Computed values

At the SevenNet-0 (machine-learned potential) level, Sc₂TaNbO₈ [#47] (1/1 SL) shows a bulk modulus of 178 GPa. According to PET-OMAD-S (machine-learned potential), MgZnHgTe₃ [#44] has a bulk modulus of 41 GPa. According to PET-OMAD-S (machine-learned potential), Pb₄GeCSn₂ [#156] (1/1 SL) has a bulk modulus of 38 GPa. At the PET-OMat-S+D3(BJ) (machine-learned potential) level, FeSeS [P21212] (2 + 2 superlattice) shows a bulk modulus of 151 GPa. At the MEAM (force field) level, Mn2Fe2CoNi [P4mm] (1 + 1 superlattice) shows a bulk modulus of 169 GPa. According to MACE-MPA-0 (machine-learned potential), La₄BiSbO₄ [#123] (1/1 SL) has a bulk modulus of 70 GPa. At the MACE-MPA-0 (machine-learned potential) level, NiPdSi₂ [#11] shows a bulk modulus of 159 GPa. At the DFT (LDA) level, KGeSb [#186] shows a bulk modulus of 31 GPa. According to MACE-MPA-0 (machine-learned potential), BaEuCoAgAs2 [Pmm2] (1 + 1 superlattice) has a bulk modulus of 50 GPa. At the PET-OMat-S (machine-learned potential) level, Ru₄Zn₂SnGe [#123] (1/1 SL) shows a bulk modulus of 178 GPa. According to GFN1-xTB (tight binding), TiMoS₄ [#187] (remark: doubtful: it relaxed to a cell whose proportions differ from the given one's by over 8%) has a bulk modulus of 54 GPa. According to PET-OMAD-S (machine-learned potential), InGa₃As₂Sb₂ [#6] has a bulk modulus of 53 GPa.